{"compound": "BiGe2SbSe4Te", "space_group": "Cm", "method": "r2SCANh", "remark": "doubtful: it includes the strain energy of another functional's geometry", "energy of mixing from Ge2BiSbTe5 and Ge2BiSbSe5 in the Cm structure [meV/atom]": 1.802}
{"compound": "BiGe2SbSeTe4", "space_group": "Cm", "method": "SevenNet-0 (machine-learned potential)", "remark": "doubtful: the cell and its end members may not have kept one structure", "energy of mixing from Ge2BiSbTe5 and Ge2BiSbSe5 in the Cm structure [meV/atom]": -2.855}
{"compound": "BiGe2SbSe3Te2", "space_group": "Cm", "method": "GGA-PBE", "remark": "doubtful: the cell and its end members may not have kept one structure", "energy of mixing from Ge2BiSbTe5 and Ge2BiSbSe5 in the Cm structure [meV/atom]": 3.674}